We ran TASK on an As dangling bond (backed by one Al, one Ga and one In) with added F near the interface of Al2O3 on As-terminated In0.5Ga0.5As(001) (0.8 Å into In₀.₅Ga₀.₅As from its As-terminated (001) underside, which forms interface 2 with Al₂O₃) (remark: one site in one model; one charge is only metastable; a lower structure may be missing; the passivant doesn't stay bonded at the defect; the defect moves or rebonds away from this site; a nearby site is lower; a lower state of another sort isn't counted; the same calculation in HSE06 missed its lab check) and found that its ε(0/-1) − E_VBM, In₀.₅Ga₀.₅As is -1.42 eV.